r²SCAN+rVV10//rev-vdW-DF2 gives SiIOC(CH3)(CHC(CH3)(O)) adsorbed on Ru/Si-terminated CsCl-type RuSi(110) (remark: the same calculation in rev-vdW-DF2 missed its lab check) a formation energy relative to CH₄(g), H₂O(g), SiH₄(g), HI(g) and H₂(g) of 2.94 eV. r2SCAN gives F_i in a-InGaZnO₄ (fluoride site at q = -1, bond lengths F–In 2.12 and 2.28 Å, F–Zn 2.23 Å, EF at the CBM, referenced to ½F₂) (remark: a learned potential made the glass; not checked against measurements; one site in one model; includes a lasting rearrangement of the glass) a ΔEf (charge -1) of -3.26 eV.